Computed values

With PBE0-D3(BJ), we obtain for the gas-phase reaction SiI4 + H2S → SiI3(SH) + HI (remark: not checked against measurements; the barrier from the reactants' complex may be much higher) a single-step enthalpy of the transition state relative to separated reactants at 298 K of 114.3 kJ mol⁻¹ and an activation entropy at 298 K and 1 bar for a single step, relative to separated reactants of -134 J/(mol K).
With CCSD(T)//PBE0-D3(BJ), we obtain for the gas-phase reaction PdCp(allyl) + HF → Pd(allyl)F + CpH (remark: not checked against measurements; the saddle lies below the separated products; the barrier from the reactants' complex may be much higher) a single-step enthalpy of the transition state relative to separated reactants at 298 K of 57.6 kJ mol⁻¹.
With CCSD(T)//ωB97X-D3(BJ), we obtain for the gas-phase oxidative-addition pathway from Rh(CH₂CHCH₂)(CO) + Si₂H₆ to Rh(CH₂CHCH₂)(SiH₃)₂(CO) (remark: the same calculation in ωB97M-V missed its lab check on activation energies; its basis overbinds saddles with such heavy atoms, so the barrier is probably too low) a H(TS) − H(separated reactants) at 298 K on the singlet (S = 0) surface of -130.3 kJ mol⁻¹.
With ωB97M(2)//PBE0-D3(BJ), we obtain for the gas-phase reaction Rh(thd)3 + H2 → RhH(thd)2 + Hthd (thd: 2,2,6,6-tetramethyl-3,5-heptanedionato) (remark: not checked against measurements; oxidative addition wasn't searched) a single-step enthalpy of the transition state relative to separated reactants at 298 K of 165.2 kJ mol⁻¹.
Calculations on the gas-phase reaction Te(OMe)2 + NH3 → Te(NH2)(OMe) + MeOH with ωB97M(2)//PBE0-D3(BJ) (remark: not checked against measurements; the barrier from the reactants' complex may be much higher) yield a single-step enthalpy of the transition state relative to separated reactants at 298 K of 75.8 kJ mol⁻¹.
Calculations on the gas-phase reaction SiH3(NHtBu) → SiH3(NH2) + Me2C=CH2 with ωB97M-V//PBE0-D3(BJ) (remark: not checked against measurements) yield a single-step enthalpy barrier at 298 K of 295.9 kJ mol⁻¹, a Δ‡G (one step, 298 K, 1 bar) of 293 kJ mol⁻¹, a Δ‡G (one step, 500 K, 1 bar) of 290 kJ mol⁻¹ and a Δ‡G (one step, 700 K, 1 bar) of 288 kJ mol⁻¹.
With PW6B95-D3(BJ)//ωB97X-D3(BJ), we obtain for the gas-phase reaction HfI4 + SiH3NHSiH3 → Hf(N(SiH3)2)I3 + HI (second reactant: a molecular model of an imide bridge; surface modeled: silicon nitride) (remark: not checked against measurements; another of the model's groups binds in the highest saddle, which may lie too low) a H(TS) − H(separated reactants) at 298 K on the singlet (S = 0) surface of 50.2 kJ mol⁻¹.
With ωB97M(2)//PBE0-D3(BJ), we obtain for the gas-phase reaction Mn(MeCp)(CO)3 + H2O → Mn(OH)(CO)3 + MeCpH (remark: not checked against measurements; the saddle lies below the separated products; far from the other functionals; the barrier from the reactants' complex may be much higher) a single-step enthalpy of the transition state relative to separated reactants at 298 K of 248.9 kJ mol⁻¹.